Calculated properties

| formula | symmetry | functional | remark | result |
|---|---|---|---|---|
| Ag3Al2Ca | No. 65 | r2SCAN | - | reflectivity for light of wavelength 450 nm 49 %; reflectivity for light of wavelength 550 nm 55 %; reflectivity for light of wavelength 633 nm 59 %; reflectivity for light of wavelength 650 nm 59 % |
| LaMoO4 | No. 63 | r²SCAN+U | - | EFG Vzz (La) -19.4 ×10²¹ V/m²; η of the EFG at La 0.96; abs(CQ) for La 96.5 MHz; highest La NQR frequency 18.6 MHz; EFG Vzz (Mo) -12.8 ×10²¹ V/m²; η of the EFG at Mo 0.89 |
| Ag2AuPd3 | No. 11 | r2SCAN | - | mean atomic volume 16.1 Å^3/atom |
| SrMg3Zn2 | P6/mmm | r2SCAN | metallic, and in good metals electrons carry most of the heat | K/μ 1.69; longitudinal elastic wave velocity (vl) 4.58 km s⁻¹; transverse sound velocity 2.64 km s⁻¹; mean sound velocity vm 2.93 km s⁻¹; Debye characteristic temperature 304 K; minimum lattice contribution to the thermal conductivity 0.67 W/mK |